HSE06 hybrid DFT predicts that BaCa2ScTi2O9 [P-3m1] (remark: doubtful: the cell and its end members may not have kept one structure) has a mixing enthalpy with respect to P$\bar{3}$m1 Ba$_{3}$ScTi$_{2}$O$_{9}$ and P$\bar{3}$m1 Ca$_{3}$ScTi$_{2}$O$_{9}$ of 14.89 meV per atom.
rMS-RPBEl gives Ti$_{2}$ScCaBa$_{2}$O$_{9}$ [P$\bar{3}$m1] (remark: doubtful: the cell and its end members may not have kept one structure) a mixing enthalpy with respect to P$\bar{3}$m1 Ba$_{3}$ScTi$_{2}$O$_{9}$ and P$\bar{3}$m1 Ca$_{3}$ScTi$_{2}$O$_{9}$ of 4.399 meV per atom.